Computed values

BaCoF4 in Cmc21 | B3LYP (remark: in its own antiferromagnetic order) | net spin moment 0.00 μB/atom